[DFT (PBEsol)] Au_3 adsorbed on NH-for-N substituted TiN(111) (the next N layer fully replaced by NH), lowest-lying isomer found, unreacted with the support (remark: the same calculation in r2SCAN+rVV10 missed its lab check; an idealized termination): binding energy per atom against isolated adatoms (positive if bound) = 0.52 eV, energy to detach one atom as an isolated adatom = 0.89 eV, energy per atom relative to the bulk metal = 1.49 eV, binding energy per atom against free atoms (positive if bound) = 2.24 eV
[HSE06+D3(BJ)//r²SCAN+rVV10] Ir_2 on Si(111):CH3, one CH3 per outermost Si atom, lowest-lying isomer found, unreacted with the support (remark: the same calculation in r2SCAN+rVV10 missed its lab check; may include a change of the surface itself; an atom lies within the surface; includes the cost of raising sunken adatoms to the surface; rests on an intact structure that is metastable against reacting with the surface): binding energy per atom against isolated adatoms (positive if bound) = -1.30 eV, energy to detach one atom as an isolated adatom = -2.61 eV
[r²SCAN+rVV10] a 2-atom Rh cluster on α-cristobalite SiO2(101) with 4.9 Cl per nm², lowest form found, unreacted with the surface (remark: this method missed its lab check; rests on an intact structure that is metastable against reacting with the surface; the flat form may be barely stable, or a saddle): binding energy per atom against isolated adatoms (positive if bound) = 0.48 eV, energy to detach one atom as an isolated adatom = 0.95 eV, energy per atom relative to the bulk metal = 3.87 eV, binding energy per atom against free atoms (positive if bound) = 1.92 eV
[HSE06+D3(BJ)//r²SCAN+rVV10] supported Ni_2 cluster on bare α-Al2O3(0001), lowest-lying isomer found, unreacted with the support (remark: the same calculation in r2SCAN+rVV10 missed its lab check; the flat form isn't level): binding energy per atom against isolated adatoms (positive if bound) = 0.55 eV, energy to detach one atom as an isolated adatom = 1.10 eV, binding energy per atom against free atoms (positive if bound) = 2.30 eV
[r²SCAN+rVV10] Au5 on S-deficient monolayer MoS2 (freestanding, one S vacancy per 16 top S sites), lowest-lying isomer found, unreacted with the support (remark: this method missed its lab check; each separated part has a vacancy of its own): binding energy per atom against isolated adatoms (positive if bound) = -0.45 eV, energy to detach one atom as an isolated adatom = -0.07 eV, energy to split into adsorbed clusters of 3 and 2 atoms = -0.04 eV
[r²SCAN+rVV10] W 6-mer on monolayer hexagonal BN, lowest-lying isomer found, unreacted with the support (remark: this method missed its lab check): binding energy per atom against isolated adatoms (positive if bound) = 4.18 eV, energy to detach one atom as an isolated adatom = 5.79 eV, energy per atom relative to the bulk metal = 3.83 eV, binding energy per atom against free atoms (positive if bound) = 4.52 eV, energy to split into adsorbed clusters of 4 and 2 atoms = 7.83 eV, energy to split into adsorbed clusters of 3 and 3 atoms = 7.35 eV
[RPBE] a 4-atom Cu cluster on Ru(0001), with a quarter layer of O in hcp hollows (2×2), lowest form found, unreacted with the surface (remark: the same calculation in r2SCAN+rVV10 missed its lab check; rests on an intact structure that is metastable against reacting with the surface): binding energy per atom against isolated adatoms (positive if bound) = 0.19 eV, energy to detach one atom as an isolated adatom = 0.30 eV, energy per atom relative to the bulk metal = 0.53 eV, binding energy per atom against free atoms (positive if bound) = 2.50 eV, energy to split into adsorbed clusters of 2 and 2 atoms = 0.54 eV
[HSE06+D3(BJ)//r²SCAN+rVV10] supported W_2 cluster on bare α-MoO3(010), lowest-lying isomer found, unreacted with the support (remark: the same calculation in r2SCAN+rVV10 missed its lab check; an atom lies within the surface; a much lower form may have been missed; rests on an intact structure that is metastable against reacting with the surface; the program warned about an electronic state): binding energy per atom against isolated adatoms (positive if bound) = -0.81 eV, energy to detach one atom as an isolated adatom = -1.62 eV
[RPBE] Ir5 cluster adsorbed on clean NiAl(110), lowest-lying isomer found, unreacted with the support (remark: the same calculation in r2SCAN+rVV10 missed its lab check; a larger cell may hold a lower, longer shape; rests on an intact structure that is metastable against reacting with the surface): binding energy per atom against isolated adatoms (positive if bound) = 0.52 eV, energy to detach one atom as an isolated adatom = 0.72 eV, energy per atom relative to the bulk metal = 1.06 eV, binding energy per atom against free atoms (positive if bound) = 5.47 eV, energy to split into adsorbed clusters of 3 and 2 atoms = 0.88 eV
[HSE06+D3(BJ)//r²SCAN+rVV10] Ru_6/β-Si3N4(10-10), NH2 density 4.5 nm⁻², NH density 4.5 nm⁻², lowest-lying isomer found, unreacted with the support (remark: the same calculation in r2SCAN+rVV10 missed its lab check; may include a change of the surface itself; rests on an intact structure that is metastable against reacting with the surface): binding energy per atom against isolated adatoms (positive if bound) = 1.97 eV
[RPBE] a 3-atom Mg cluster on bare cubic TaN(100), distorted, lowest form found, unreacted with the surface (remark: the same calculation in r2SCAN+rVV10 missed its lab check; a soft, vacancy-free slab, unlike the real crystal): binding energy per atom against isolated adatoms (positive if bound) = 0.37 eV, energy to detach one atom as an isolated adatom = 0.60 eV, energy per atom relative to the bulk metal = 0.28 eV, binding energy per atom against free atoms (positive if bound) = 1.05 eV
[rev-vdW-DF2] monolayer WSe2 with an adsorbed Ti_2 cluster, lowest-lying isomer found, unreacted with the support (remark: the same calculation in r2SCAN+rVV10 missed its lab check): binding energy per atom against isolated adatoms (positive if bound) = 0.65 eV, energy to detach one atom as an isolated adatom = 1.31 eV, energy per atom relative to the bulk metal = 2.96 eV, binding energy per atom against free atoms (positive if bound) = 2.43 eV